Simulation summary

Compound	Symmetry	Functional	Result
BeCdZn2S4	I-42m, no. 121	AK13	mean electronic relative permittivity 4.772; long-wavelength refractive index (mean over directions) 2.185; birefringence (extraordinary less ordinary index) -0.040
CaHgAs	P-1, no. 2	HISS	calculated band gap 0.79 eV
TaRhCoCu	F-43m, no. 216	PBEsol	formation energy -0.25 eV/atom
CaAg2SiSe4	I222, no. 23	HISS	electron effective mass 0.21 m_e